DFT results

Q: What does ωB97M-V//r2SCAN+rVV10 with a CCSD(T) cluster correction give for the etch step (*NH)(*O)2SiF + H2O(g) → (*O)2SiF(OH) + *NH2 (H2O breaking the Si-N back bond; NH in place of one of the site's O neighbours) on SiO2(101) (α-cristobalite) with a surface hydroxyl density of 4.9 nm⁻² in the form of single silanols (1.63 nm² cell) (remark: not checked against measurements)?
A: The adsorption energy of the reactant in the initial state, negative when bound is -0.53 eV.

Task: estimate the LAK on r2SCAN geometries result for an O atom (bonded to 2 In and 2 Zn; 3.99 Å from the defect) at an O vacancy holding one H (charge +1; as H on metal; the missing O was bonded to 1 In and 3 Zn; nearest metals Zn at 1.6 Å, Zn at 2.3 Å, In at 2.3 Å, Zn at 2.9 Å and Zn at 3.6 Å) in amorphous In-Zn oxide (In:Zn = 1:2) (remark: such values missed their lab check; a learned potential made the glass; includes a lasting rearrangement of the glass).
Answer: electric quadrupole coupling constant C_Q of the O-17 nucleus 3.67 MHz

Task: estimate the BEEF-vdW on rescaled rev-vdW-DF2 geometries result for Ge-doped Ru(10-10) (one substitutional Ge in the topmost layer) (remark: the same calculation in rev-vdW-DF2 missed its lab check on pure metals).
Answer: substitutional energy of Ge at the Ru site (μ_Ge and μ_Ru from the pure solids) -1.69 eV and segregation energy relative to the equivalent site 4.6 Å below the surface (negative if this site is favored) -1.95 eV

Q: What does r2SCAN+rVV10 give for the etch step *RhCl2 + *Cl → RhCl3(g) (the Rh is an adatom, and takes Cl from the terrace) on Rh(111) with 1.0×10¹⁴ cm⁻² Cl adsorbed on the terrace (0.99 nm² cell) (remark: r2SCAN+rVV10's magnetism here may be an artefact)?
A: The QTAIM charge of the reacting Cl atom in the transition state is -0.47 e.

Task: estimate the PBEsol result for polar orthorhombic (Pca21) HfO2 with Sr on 3.12% of the cation sites and compensating vacancies on 1.56% of the O sites ((111) film at +2% biaxial strain, one quasi-random Hf31SrO63 cell, single domain, axis 1 the long one and 3 along the polarization as counted from fluorite) (remark: not checked against measurements).
Answer: stiffness tensor element c44 79 GPa, stiffness tensor element c55 64 GPa and stiffness tensor element c66 102 GPa

Q: What does LC-ωPBE-D3(BJ)/SMD//B3LYP-D4 give for the aqueous cleavage of the Si-N bond of Si(CH3)(OH)2-NHSiH3 (a cluster model of SiCN) by F⁻ (3 further explicit waters, etchant at 1 mol/L, associative path) (remark: this method missed its lab check; in ωB97M-V/SMD it lies below a neighboring minimum, so is no barrier from that side)?
A: The TS3 free energy vs. free reactants (H transfer with Si-N bond rupture, 25 °C) is 74.9 kJ mol⁻¹.

Task: estimate the r2SCAN + T-matrix and Boltzmann transport result for Sb_C in cubic diamond (carbon) (neutral, 1 unpaired electron) (remark: this method missed its lab check; leaves out scattering by the defect's spin or reorientation; rough, as its electronic state depends on the k-points; the force constants are rough; sensitive to a small gap between the defect's levels).
Answer: κ_lat(300 K) at a defect concentration of 1×10¹⁷ cm⁻³ 2300 W m-1 K-1, lattice thermal conductivity κL (300 K, 1e18 defects/cm³) 2090 W m-1 K-1, lattice thermal conductivity at 300 K for a defect concentration of 1 × 10¹⁹ cm⁻³ 1320 W m-1 K-1 and phononic thermal conductivity at 300 K with 1 × 10²⁰ defects per cubic centimeter 395 W m-1 K-1

Task: estimate the LC-ωPBE-D3(BJ)/SMD//B3LYP-D4 result for the aqueous cleavage of the Si-P bond of SiH2(OH)-PH2 (a cluster model of phosphorus-doped silicon) by HF2⁻ (3 further explicit waters, etchant at 1 mol/L, associative path) (remark: this method missed its lab check; rough, as its top isn't a saddle).
Answer: overall free-energy barrier ΔG‡ (25 °C, largest climb from the reactants or any earlier minimum) 48.0 kJ mol⁻¹ and base-10 logarithm of the per-bond Eyring rate in s⁻¹ at 25 °C and an etchant concentration of 1 mol L⁻¹ 4.4

Q: What does r2SCAN-D4//ωB97X-D3(BJ) give for the gas-phase dissociative ionization e⁻ + 4-MeC6H4NH2 → C7H7 (SMILES Cc1cc[c]cc1) + NH2⁺ + 2 e⁻ (parent molecule: 4-methylaniline)?
A: The Eth (thermochemical, 0 K) is 15.26 eV.

Task: estimate the PBE0-D3(BJ)//ωB97X-D3(BJ) result for electron-impact ion-pair formation from gas-phase ZnCl2(CO) producing ZnCl2⁻ and CO⁺ (remark: not checked against measurements).
Answer: Eth (thermochemical, 0 K) 13.02 eV

Task: estimate the B2GP-PLYP-D3(BJ)//ωB97X-D3(BJ) result for gaseous PCl2Br (name: bromodichlorophosphine).
Answer: first vertical ionization energy 10.13 eV

Q: What does harmonic transition-state theory on optB88-vdW//rev-vdW-DF2 give for the reaction MoCp(CO)2(NO)* → MoCp(CO)(NO)* + CO* on Mo(321) precovered with 1.8 (Cp) per nm² (1.67 nm² cell) (remark: the same calculation in rev-vdW-DF2 missed its lab check on clean surfaces' barriers; may be too fast, as any rise to the separated fragments isn't counted)?
A: The log10 of the unblocked reaction probability per gas-surface encounter at 300 °C (no blocking by the layer) is 0.0.

Task: estimate the scalar-relativistic r2SCAN result for an isolated pair of neutral O and Ni atoms (lowest electronic state found, positive if the Ni end is positive).
Answer: dipole moment at a separation of 0.4 Å -0.79 D, dipole moment at a separation of 0.45 Å -1.84 D, dipole moment at a separation of 0.5 Å -2.33 D, dipole moment at a separation of 0.6 Å -2.93 D, dipole moment at a separation of 0.7 Å -1.04 D and dipole moment at a separation of 0.8 Å -1.05 D

Q: What does LDA give for rutile TiO2 with 1 Ti replaced by Dy and 1 O by F in a supercell of 8 formula units (lowest arrangement found, stress-free, space group Cm, the ideal rutile cell's axes a ≤ b) (remark: not checked against measurements; its symmetry isn't settled)?
A: The a-axis lattice constant is 4.637 Å, the cell length b is 4.637 Å, the lattice constant c is 2.997 Å, the V/Z is 32.20 Å3 and the maximum absolute deviation of the lattice angles α, β, γ from 90° is 2.5 °.

Q: What does LAK + Boltzmann transport with a constant relaxation time give for Ge2LaRh [No. 63] (r2SCAN structure, axes c < a < b) (remark: the same calculation in r2SCAN missed its lab check on Hall coefficients for a constant mean free path; a component's sign depends on the scattering that is assumed; so anisotropic that a polycrystal's value can lie far from the mean)?
A: The normal Hall coefficient at 295 K (low field along a, negative for n-type conduction) is 4.15 ×10⁻¹⁰ m³/C, the ordinary RH (B ∥ b, B → 0, 295 K) is 0.275 ×10⁻¹⁰ m³/C, the normal Hall coefficient at 295 K in a weak magnetic field parallel to c (negative for n-type conduction) is 1.95 ×10⁻¹⁰ m³/C and the orientation-averaged normal Hall coefficient at 295 K (low field, negative for n-type conduction) is 2.13 ×10⁻¹⁰ m³/C.

Q: What does transition-state theory on ωB97M(2)//PBE0-D3(BJ) give for the gas-phase reaction RhCp(cod) + H2 → RhH(cod) + CpH (cod: 1,5-cyclooctadiene) (remark: not checked against measurements; the saddle lies below the separated products; oxidative addition wasn't searched)?
A: The common logarithm of the pseudo-unimolecular rate constant in s⁻¹ at 200 °C with the co-reactant at 100 Pa is -16.4, the common logarithm of the pseudo-unimolecular rate constant in s⁻¹ at 300 °C with the co-reactant at 100 Pa is -11.9 and the common logarithm of the pseudo-unimolecular rate constant in s⁻¹ at 400 °C with the co-reactant at 100 Pa is -9.6.